Computed values

* PdPtFe<sub>3</sub>Mn, (110) film, about 8 Å thick (on the ordered crystal's own axes), with Ni for the outermost Mn: DFT (PBEsol) highest spin moment of any atom 3.043 Bohr magnetons
* MgBa(110) surface [P4/mmm], 12.2 Å film: rev-vdW-DF2 mean density of states in a window of roughly ±0.2 eV centred on E<sub>F</sub> 1.057 states/eV per atom
* LiAlS2 [I-42d]: hybrid DFT (HSE06) E<sub>f</sub> -1.41 eV/atom
* Al<sub>3</sub>GaAs<sub>4</sub> [R3m], neutral vacant As site (VAs) (site 6 of 8), 48-atom cell: DFT (LDA) (remark: doubtful: the moment doesn't fit the electron count, so bands are partly filled on this k-mesh) cell spin magnetic moment 0.694 Bohr magnetons, highest spin moment of any atom 0.058 Bohr magnetons
* Al2BAs3 [I-4m2], Ga substituting for B, 1 in 5: DFT (PBEsol) calculated largest eigenvalue gap in the neighborhood of the Fermi level 0.968 eV, calculated gap between the highest occupied and lowest unoccupied levels 0.968 eV
* Au5GaSn4 [P1], neutral Sn-on-Au antisite (site 5 of 5), 30-atom cell: DFT (PBEsol) mean density of states in a window of roughly ±0.4 eV centred on E<sub>F</sub> 0.385 states/eV per atom
* aluminum(001) surface [P4<sub>1</sub>32], 8.7 Å film: hybrid DFT (HSE06) mean density of states in a window of roughly ±0.2 eV centred on E<sub>F</sub> 0.333 states/eV per atom
* PtHfSe<sub>2</sub>Te<sub>2</sub> [Cm], sheet, 1 layer: HSE06+D3(BJ) (remark: doubtful: it includes the strain energy of another functional's geometry) E<sub>f</sub> -0.63 eV/atom